According to r²SCAN, a neutral In interstitial in Mo3InS3 (P63/m) (28-atom cell) has a greatest distance moved by any host atom of 0.738 Å.